rhombohedral Ta₃Nb₅ [R32, No. 155] was studied in LAK, where its electronic density of states near the Fermi level (within about 0.2 eV) equals 0.934 states/eV per atom. Within r2SCAN meta-GGA, triclinic InAl₂B₂As₅ [P1, No. 1] (P1 ordering, 63% unlike pairs) is found to have an electron effective mass of 0.38 m_0.